DFT results

## Ba2Ga2TaNbO10 [P-1]
HSE06 results
remark: doubtful: it includes the strain energy of another functional's geometry
energy of mixing from BaGaTaO5 and BaGaNbO5 in the C2/c structure: 1.991 meV/atom